| Crystal | Space group | System | Method | Remark | Electron work function [eV] |
|---|---|---|---|---|---|
| Co6PdNi | P3m1 | (11-20) surface, 6.3 Å film | HSEsol | doubtful: the cells may be in different spin or electronic states, so their differences needn't come from the stated change | 4.30 |
| Au3Ag6In2 | - | (001) film, about 10 Å thick (on the ordered crystal's own axes) | HSE06 | - | 4.15 |
| Au3V(100) surface | P4/nmm, tetragonal | 9.3 Å thick layer | LDA | - | 4.87 |
| Nd2LiO3H(010) surface | Immm, orthorhombic | 3.6 Å thick layer | PBEsol+SOC | - | 2.77 |
| Ga3FeSc4(110) surface | P4/mmm, tetragonal | 9.1 Å thick layer | PBEsol | - | 3.82 |
| orthorhombic WB(100) surface | - | 7.9 Å thick layer | r2SCAN+rVV10 | - | 4.93 |
| ScBaSi(100) surface | P4/nmm, tetragonal | 7.2 Å thick layer | HSEsol | - | 2.85 |
| Nb2PtTe6 | C2/m, monoclinic | freestanding sheet, 1-layer slab | rVV10 | - | 4.73 |
| Al5NiSc3(10-10) surface | P-62m, hexagonal | 5.8 Å thick layer | LDA | - | 3.75 |
| ZnPtSrBa(11-20) surface | R3m, rhombohedral | 6.7 Å thick layer | r2SCAN+SOC | - | 2.69 |
| AgEuSeF(101) surface | P4/nmm, tetragonal | 11.1 Å thick layer | PBEsol | doubtful | 3.74 |
| In6MgCa2 | - | slab cut parallel to the (10-10) plane, slab thickness of about 11 Å, surface indexed in the ordered cell | HSE06 | - | 3.53 |
| Co2ZnSi | P4/mmm | (110) surface, 11.4 Å film | LDA | - | 5.09 |
| BiInO2 | - | slab cut parallel to the (10-10) plane, around 9 Å in thickness, indices relative to the ordered structure's axes, outermost Bi exchanged for Au | HSE06 | - | 4.03 |
| Zr2PdAl3 | P63/mmc | (10-10) surface, 9.2 Å film | HSEsol+SOC | - | 3.78 |
| VTi3C3N | R3m | (11-20) surface, 7.5 Å film | vdW-DF-cx | - | 3.99 |